First-principles data

HSE06 run on sapphire (alumina), hafnium substituting for aluminum, charge 0, spin 1/2, about C3 symmetry, nucleus: O with 4 Al at 1.86 to 1.98 Å, 3.3 Å from the atom with the most spin, mean of 3 alike finished: isotropic ¹⁷O HFCC = -21.7 MHz, ¹⁷O dipolar hyperfine coupling T (A∥ = a_iso + 2T) = -1.85 MHz, ¹⁷O quadrupole coupling constant = 2.30 MHz, EFG asymmetry parameter η = 0.38, Voronoi spin population of the atom = 0.032 electrons, l = 0 projected spin population in the atom's PAW sphere = 0.002 electrons
LAK + Boltzmann transport with a constant mean free path run on orthorhombic LuNiGa4 in Cmcm, r2SCAN-relaxed structure, a < c < b (remark: the same calculation in r2SCAN missed its lab check; so anisotropic that a polycrystal's value can lie far from the mean) finished: 295 K Hall concentration (unsigned, from the mean Hall coefficient) = 3.85 ×10²² cm⁻³, Hall mobility per nm of mean free path at 295 K = 1.04 cm² V⁻¹ s⁻¹
B2GP-PLYP-D3(BJ)//ωB97X-D3(BJ) run on the gas-phase dissociative ionization e⁻ + S(O)H → SH + O⁺ + 2 e⁻ (remark: not checked against measurements) finished: reaction threshold energy from thermochemistry at 0 K = 17.73 eV
ωB97M-V//ωB97X-D3(BJ) run on gas-phase dissociation MoCl4(OEt)⁻ → MoCl4 + OEt⁻ (remark: not checked against measurements) finished: dissociation energy (T = 0 K) = 4.39 eV